{"formula": "Y-Co-Cu compound Y2Co2Cu", "sg": "Immm", "xc": "r²SCAN+SOC", "magneto-crystalline anisotropy energy density K_MCA [MJ/m³]": 0.067, "E_MAE [meV per magnetic atom]": 0.019}
{"formula": "Ca3Co(CN)3", "sg": "P63/m", "case": "at a temperature of 300 K", "xc": "r²SCAN", "lattice thermal conductivity κL [W/m·K]": 2.6, "κ_lat without phonon-isotope scattering [W/m·K]": 2.7, "κph with boundary scattering for 100 nm grains [W/m·K]": 2.1, "thermal diffusivity of the lattice [mm²/s]": 1.3, "heat-capacity-weighted anharmonic linewidth (% of frequency)": 2.6}
{"formula": "Fe-Co-Al compound Fe5Co6Al", "sg": "Immm", "xc": "r²SCAN+SOC", "orbital contribution to the Al magnetic moment with spins oriented along the c axis [Bohr magnetons]": -0.002, "Al orbital moment for magnetization along the b axis [Bohr magnetons]": -0.002}
{"formula": "Ag2CdSiTe4", "sg": "I-42m", "case": "vacant Te site", "xc": "r²SCAN+rVV10 with HSE06 band edges", "number of unpaired electrons per defect of charge +1": 1}
{"formula": "Mn-Ru-Ga compound MnRu5Ga4", "sg": "P4/mmm", "xc": "r²SCAN+SOC", "orbital contribution to the Mn magnetic moment with spins oriented along the c axis [Bohr magnetons]": 0.029, "Mn orbital magnetic moment (spin quantization axis along a) [Bohr magnetons]": 0.024}
{"formula": "Ba-Au-Zn compound Ba4AuZn", "sg": "P4/mmm", "xc": "r²SCAN+rVV10", "main component Vzz of the EFG tensor at Au [×10²¹ V/m²]": 2.41, "η of the EFG at Au": 0.00, "magnitude of CQ(Au) [MHz]": 31.9, "highest Au NQR frequency [MHz]": 16.0, "main component Vzz of the EFG tensor at Zn [×10²¹ V/m²]": 1.17, "η of the EFG at Zn": 0.00}
{"formula": "trigonal Te", "sg": "P3121", "case": "F on Te's site", "xc": "HSE06", "E_CBM - E(0/+1) [eV]": 0.36, "E_CBM - E(−1/0) [eV]": 0.33}
{"formula": "Y-Sc-Fe compound YSc2Fe9", "sg": "R-3m", "xc": "r²SCAN+SOC", "orbital contribution to the Y magnetic moment with spins oriented along the c axis [Bohr magnetons]": -0.008, "Y orbital magnetic moment (spin quantization axis along a) [Bohr magnetons]": -0.006}
{"formula": "zirconium iridium nitride Zr4IrN2", "sg": "Cmcm", "xc": "r²SCAN", "main component Vzz of the EFG tensor at Ir [×10²¹ V/m²]": 35.1, "η of the EFG at Ir": 0.54, "magnitude of CQ(Ir) [MHz]": 693, "highest Ir NQR frequency [MHz]": 363}
{"formula": "Y-Mg-Pd-Ga compound Y3Mg3PdGa2", "sg": "P-62m", "case": "neutral vacant Mg site, μ_Mg at the Mg-rich limit", "xc": "r²SCAN", "remark": "ends as Ga on Mg's site beside a vacancy of Ga", "total magnetic moment change ΔM [Bohr magnetons]": 0.0}
{"formula": "cobalt gallium germanide Co3Ga2Ge", "sg": "Cmmm", "xc": "r²SCAN+SOC", "magneto-crystalline anisotropy energy density K_MCA [MJ/m³]": 0.0070, "E_MAE [meV per magnetic atom]": 0.0010}
{"formula": "CaAu2F12", "sg": "P-4m2", "xc": "r²SCAN+rVV10", "magnitude of CQ(Au) [MHz]": 173, "highest Au NQR frequency [MHz]": 86.8}
{"formula": "europium cobalt oxide EuCoO3", "sg": "Pnma", "xc": "r²SCAN+U", "average QTAIM atomic volume of Eu [Å³]": 14.1, "average QTAIM atomic volume of Co [Å³]": 7.0, "average QTAIM atomic volume of O [Å³]": 10.6}
{"formula": "chromium manganese boride CrMnB", "sg": "C2/m", "xc": "r²SCAN+SOC", "magneto-crystalline anisotropy energy density K_MCA [MJ/m³]": 0.32, "E_MAE [meV per magnetic atom]": 0.028}
{"formula": "La-Au-Al compound La2Au3Al6", "sg": "P-62m", "case": "197Au Mössbauer parameters", "xc": "r²SCAN", "quadrupolar splitting for Au [mm/s]": -0.56, "main component Vzz of the EFG tensor at Au [×10²¹ V/m²]": -5.26, "η of the EFG at Au": 0.03}
{"formula": "CaZrTeO6", "sg": "P-31c", "xc": "r²SCAN", "electron polaron effective mass [mₑ]": 2.2}
{"formula": "Ca-Ir-Sn compound CaIr3Sn7", "sg": "R-3c", "case": "193Ir Mössbauer parameters", "xc": "r²SCAN", "quadrupolar splitting for Ir [mm/s]": -1.40, "main component Vzz of the EFG tensor at Ir [×10²¹ V/m²]": -8.34, "η of the EFG at Ir": 0.74}
{"formula": "PdSi4P4", "sg": "P1", "xc": "r²SCAN", "RMS atomic displacement (Pd, a axis, 298 K) [Å]": 0.082, "root mean square displacement (RMSD) of Pd along the crystallographic b axis at 298 K [Å]": 0.087, "u_rms,∥c(Pd, 298 K) [Å]": 0.069, "RMS atomic displacement (Si, a axis, 298 K) [Å]": 0.080, "root mean square displacement (RMSD) of Si along the crystallographic b axis at 298 K [Å]": 0.077, "u_rms,∥c(Si, 298 K) [Å]": 0.078}
{"formula": "lanthanum gold antimonide LaAuSb", "sg": "P63/mmc", "xc": "r²SCAN+SOC", "remark": "The undoped crystal's own electrons and holes change the coefficient by 10 μV/K or more up to 10²⁰ per cm³ at 300 K, up to 10²⁰ at 600 K and up to 10²⁰ at 900 K, and the second set's often at heavier doping and lower temperature too. Those values, of which some even have their sign reversed, hang on the overlap, and on giving electrons and holes the same relaxation time. r2SCAN can close a real gap", "undoped thermopower at 300 K with ∇T along a [μV/K]": 37, "undoped thermopower at 600 K with ∇T along a [μV/K]": 17, "undoped thermopower at 900 K with ∇T along a [μV/K]": 1, "c-axis Seebeck coefficient αc (undoped, T = 600 K) [μV/K]": -2}
{"formula": "Mn(CO3)(O2)", "sg": "P1", "xc": "r²SCAN+U+rVV10 shifted to the HSE06 gap", "calculated blueshift of the absorption onset from the bandgap [eV]": 0.18, "direct absorption edge (α = 10 μm⁻¹) [eV]": 2.41, "direct absorption coefficient at 589 nm [per μm]": 0.00, "ideal PCE at 0.5 μm absorber thickness (direct transitions only) [%]": 13.9}
{"formula": "AgHg2BS4", "sg": "Pmn21", "xc": "r²SCAN", "RMS atomic displacement (Ag, a axis, 298 K) [Å]": 0.185, "root mean square displacement (RMSD) of Ag along the crystallographic b axis at 298 K [Å]": 0.208, "u_rms,∥c(Ag, 298 K) [Å]": 0.153, "RMS atomic displacement (Hg, a axis, 298 K) [Å]": 0.178, "root mean square displacement (RMSD) of Hg along the crystallographic b axis at 298 K [Å]": 0.185, "u_rms,∥c(Hg, 298 K) [Å]": 0.160}
{"formula": "manganese iron germanide MnFe6Ge", "sg": "P-6m2", "xc": "r²SCAN+SOC", "magneto-crystalline anisotropy energy density K_MCA [MJ/m³]": -0.47, "E_MAE [meV per magnetic atom]": -0.040}
{"formula": "BaGeTeO6", "sg": "P-6c2", "case": "Ni atom occupying a Te lattice site, defect formation energy minimized over growth conditions", "xc": "r²SCAN with HSE06 band edges", "remark": "further charges may be stable", "defect formation energy ΔHD,q (q = +1, EF = EV) [eV]": 3.59, "defect formation energy ΔHD,q (q = 0, EF = EV) [eV]": 4.44, "defect formation energy ΔHD,q (q = -1, EF = EV) [eV]": 6.15, "defect formation energy ΔHD,q (q = -2, EF = EV) [eV]": 8.77, "defect formation energy ΔHD,q (q = -3, EF = EV) [eV]": 13.76}
{"formula": "Ba6GeO2", "sg": "C2/m", "xc": "r²SCAN+rVV10", "main component Vzz of the EFG tensor at Ge [×10²¹ V/m²]": -3.96, "η of the EFG at Ge": 0.25, "magnitude of CQ(Ge) [MHz]": 18.8, "highest Ge NQR frequency [MHz]": 3.12, "η of the EFG at O": 0.42}
{"formula": "La-Co-Cu compound LaCo2Cu", "sg": "R3m", "xc": "r²SCAN+SOC", "orbital contribution to the La magnetic moment with spins oriented along the c axis [Bohr magnetons]": -0.011, "La orbital magnetic moment (spin quantization axis along a) [Bohr magnetons]": -0.004}
{"formula": "V-Cr-Co compound V6Cr5Co", "sg": "Immm", "xc": "r²SCAN+SOC", "magneto-crystalline anisotropy energy density K_MCA [MJ/m³]": 0.053, "E_MAE [meV per magnetic atom]": 0.0041}
{"formula": "yttrium iron ruthenium germanide YFeRuGe2", "sg": "I-4m2", "xc": "r²SCAN+SOC", "orbital contribution to the Fe magnetic moment with spins oriented along the c axis [Bohr magnetons]": 0.054, "Fe orbital magnetic moment (spin quantization axis along a) [Bohr magnetons]": 0.079}
{"formula": "Sr4Pd3Au", "sg": "Pmm2", "case": "197Au Mössbauer spectrum", "xc": "r²SCAN", "quadrupolar splitting for Au [mm/s]": 2.28, "main component Vzz of the EFG tensor at Au [×10²¹ V/m²]": 21.2, "η of the EFG at Au": 0.26}
{"formula": "MgIrCl6", "sg": "C2", "xc": "r²SCAN+rVV10", "magnitude of CQ(Ir) [MHz]": 108, "highest Ir NQR frequency [MHz]": 54.6}
{"formula": "Sc5MnCo6", "sg": "Immm", "xc": "r²SCAN+SOC", "magneto-crystalline anisotropy energy density K_MCA [MJ/m³]": 0.064, "E_MAE [meV per magnetic atom]": 0.010, "magnetic anisotropy field HK [T]": 0.44, "hardness parameter κ": 0.78, "BH_max limit [kJ/m³]": 27}
{"formula": "copper magnesium iron oxide Cu3MgFe4O12", "sg": "Im-3", "xc": "r²SCAN", "Weiss temperature [K]": -248}
{"formula": "Y-Ru-Ir compound Y5RuIr2", "sg": "Pbam", "case": "193Ir Mössbauer parameters", "xc": "r²SCAN", "quadrupolar splitting for Ir [mm/s]": -1.11, "main component Vzz of the EFG tensor at Ir [×10²¹ V/m²]": -7.11, "η of the EFG at Ir": 0.23}